Computed values

## ordered HgGaSe1.5Te0.5 (R3m)
r²SCAN+D3(BJ) results
volumetric mass density: 6.415 g/cc
mean distance to the closest neighbouring atom: 2.540 Å
lattice parameter along the a axis: 4.209 Å
lattice parameter c: 45.81 Å
mean distance between the mercury site and the 4 closest atoms: 2.668 Å

## BSi2Bi (I-42d)
DFT-r2SCAN results
volumetric mass density: 5.890 g/cc
mean distance to the closest neighbouring atom: 2.215 Å
lattice parameter along the a axis: 5.451 Å
lattice parameter c: 10.47 Å
mean distance between the bismuth site and the 4 closest atoms: 2.687 Å

## MgHfRuPt (F-43m)
DFT-r2SCAN results
volumetric mass density: 12.81 g/cc
mean distance to the closest neighbouring atom: 2.759 Å
lattice parameter along the a axis: 6.372 Å
mean distance between the platinum site and the 8 closest atoms: 2.759 Å

## ordered CaZr0.5Ti0.5O3 (C2/m)
DFT-r2SCAN results
volumetric mass density: 4.314 g/cc
mean distance to the closest neighbouring atom: 2.047 Å
lattice parameter along the a axis: 9.538 Å
lattice parameter b: 5.586 Å
lattice parameter c: 5.559 Å
β angle of the conventional unit cell: 125.0 deg